Computed values

## a-Al2O3 with OH coverage of 7.2 nm⁻², Al atom (bonded to O and 2 C, and to O of the surface) of intact adsorbed AlMe2(OiPr), coverage 0.90 per nm²
HSE06 ΔSCF on r2SCAN+rVV10 geometries results
remark: its lab check passed, but had no case like this; one small patch, and a learned potential made the glass; the surface is metastable, as it has a lower form; a bond of the surface opens
EB(Al 2p3/2) − EB(substrate Al 2p3/2): -0.58 eV